[DFT-HSE06] indium gallium zinc oxide (InGaZnO4) in P2/m, No. 10, Co dopant on a Ga site, Ga and Zn ordered in rows, charge +1, spin 3/2, about Cs symmetry, nucleus: O with 1 Co at 1.84 Å, 1 Ga at 1.93 Å and 1 Zn at 2.04 Å, 1.84 Å from the atom with the most spin, mean of 2 alike (remark: the ground state is unsure): net p spin on the atom (in its PAW sphere) = 0.164 electrons
[DFT-HSE06] monoclinic HfO2 in P21/c, interstitial Mo, charge -1, spin 1/2, about C1 symmetry, nucleus: O with 4 Hf at 2.12 to 2.33 Å and 1 Mo at 2.36 Å, 2.36 Å from the atom with the most spin: net p spin on the atom (in its PAW sphere) = 0.008 electrons